Task: estimate the DFT (PBEsol) result for TiSn3S4Te4 in C2/m.
Answer: DOS within ~0.4 eV of E_F 0.367 states/eV per atom

Q: What does rVV10 give for CoC14N2H18O5 in Pm?
A: The largest local magnetic moment (spin contribution) is 2.497 μB.

Q: What does r2SCAN meta-GGA give for K2NaGaH6 in Fm-3m?
A: The atomic volume is 13 Å3/atom.

Q: What does r2SCAN meta-GGA give for the (11-20) surface plane of Ca2LaAg2Ge2 in R-3m (9.1 Å thick layer)?
A: The mean nearest-neighbour (NN) spacing is 2.816 Å, the geometric slab thickness excluding atomic radii is 7.636 Å and the min. internuclear distance is 2.621 Å.

Q: What does vdW-DF-C09 give for the (110) surface of ScHfIrPd in F-43m (4.6 Å film)?
A: The WF is 3.4 eV.

Task: estimate the DFT (PBEsol) result for the (100) surface plane of Au2In2Bi in Cmc21 (6.4 Å thick layer) (remark: doubtful).
Answer: DOS within ~0.2 eV of E_F 0.275 states/eV per atom

Q: What does SCAN+rVV10 give for CeAgPb in P63mc?
A: The net spin moment is 0.4 μ_B/atom.

Task: estimate the HISS result for a neutral vacancy on the Ge sublattice in SrCoRuGe2 in I-4m2 (25-atom host supercell).
Answer: DOS within ~0.4 eV of E_F 0.277 states/eV per atom

Task: estimate the r2SCAN meta-GGA result for TiRhAs in P-62m.
Answer: DOS within ~0.2 eV of E_F 0.542 states/eV per atom

Task: estimate the DFT (PBEsol) result for Y3RhAg2Ga3 in P-62m.
Answer: theoretical VBM–CBM gap 0.0 eV

Q: What does r2SCAN meta-GGA give for the (100) surface of YCu4Zn2 in I4/mmm (6.4 Å film)?
A: The mean nearest-neighbour (NN) spacing is 2.457 Å, the geometric slab thickness excluding atomic radii is 5.369 Å and the min. internuclear distance is 2.369 Å.

Task: estimate the r2SCAN meta-GGA result for a neutral Pd-on-Co antisite in Co3PdNi3 in R3 (28-atom host supercell).
Answer: DOS within ~0.4 eV of E_F 0.957 states/eV per atom, spin polarization near the Fermi level -73.24 %, M_tot per cell 30.89 μB and largest local magnetic moment (spin contribution) 2.041 μB

Task: estimate the HSEsol result for the (110) surface plane of Rh8Cu in I4/mmm (11.3 Å thick layer).
Answer: DOS within ~0.2 eV of E_F 0.962 states/eV per atom

Task: estimate the MACE-MPA-0 (machine-learned potential) result for a C substitutional on N (next to 3 Ga and 1 In) in In4Ga3AlN8 in Cmm2 (1-in-16 replacement).
Answer: substitution energy E_sub 2.3 eV

Q: What does revTPSS give for LaPdRh3Hg in R3m?
A: The heat of formation is -0.3 eV atom⁻¹.

Task: estimate the DFT-LDA result for a Cu substitutional on Mn in K2MnSe2 in Ibam (1-in-6 replacement) (remark: not the ground state).
Answer: M_tot per cell 24 μB and largest local magnetic moment (spin contribution) 4.291 μB

Task: estimate the AM05 result for an Au substitutional on Pt (10-fold site) in orthorhombic Pt3Si (8.33% Au-doped).
Answer: DOS within ~0.4 eV of E_F 0.343 states/eV per atom

Q: What does DFT-LDA give for the (100) surface plane of CaPdAlSi2 in I-4m2 (8.1 Å thick layer)?
A: The WF is 4.2 eV.

Q: What does HSE06 hybrid DFT give for a slab model of the (10-10) surface of Y3PtZn3Si2 (thickness ≈ 12 Å, indices referred to the ordered cell)?
A: The WF is 3.0 eV.

Q: What does r²SCAN+D3(BJ) give for ZrRuI6 in P31m?
A: The lattice parameter a is 7.195 Å and the cell parameter along the c axis is 6.499 Å.

Q: What does HSE06 hybrid DFT give for MgZr3Ni8 in Cm?
A: The DOS within ~0.4 eV of E_F is 0.515 states/eV per atom.

Q: What does rVV10 give for a two-dimensional crystal of V2MoSe6 in C2/m (1 ML)?
A: The heat of formation is -0.5 eV atom⁻¹.

Q: What does r2SCAN meta-GGA give for the (11-20) surface of Co2Ag3Cu in P3m1 (8.1 Å film)?
A: The surface energy per unit area is 1.1 J m⁻².

Q: What does DFT (PBEsol) give for the (001) surface plane of UPt in Cmcm (9.9 Å thick layer)?
A: The WF is 3.8 eV.

Q: What does DFT-LDA give for the (100) surface plane of CaFeIrP2 in I-4m2 (5.8 Å thick layer) (remark: doubtful: the cells may differ in a second way, such as a distortion that only some of them made, so their differences needn't come from the stated change)?
A: The WF is 4.1 eV.

Task: estimate the HSE12s result for the (110) surface of TiVCrMn in P4mm (10.2 Å film).
Answer: theoretical VBM–CBM gap 0.0 eV

Q: What does r²SCAN+rVV10 give for a Ni substitutional on Fe in ScCoFeGe2 in I-4m2 (1-in-5 replacement)?
A: The substitution energy E_sub is -1.1 eV.

Task: estimate the WC result for BaCaMn2O5 in P4/mmm (remark: not the ground state).
Answer: DOS within ~0.4 eV of E_F 0.252 states/eV per atom, spin polarization near the Fermi level 42.69 % and largest local magnetic moment (spin contribution) 3.332 μB

Task: estimate the DFT (PBEsol) result for Y2HfTi3Rh6 in I4mm.
Answer: DOS within ~0.4 eV of E_F 0.820 states/eV per atom and formation energy referenced to the P4/mmm phases of YHf2Rh3 and YTi2Rh3 9.800 meV atom⁻¹

Q: What does r2SCAN meta-GGA give for NaCl-type SnAs?
A: The heat of formation is -0.1 eV atom⁻¹.

Task: estimate the PET-MAD-S 1.6 (machine-learned potential) result for Mg5CdY8Ag2 in I4/mmm.
Answer: S-wave velocity of the polycrystalline material 2.293 km/s and Debye temperature from elastic constants 255.4 K

Task: estimate the r2SCAN meta-GGA result for the (10-10) surface plane of Mg3Y3PdCu2 in P-62m (6.4 Å thick layer).
Answer: surface energy per unit area 1.2 J m⁻²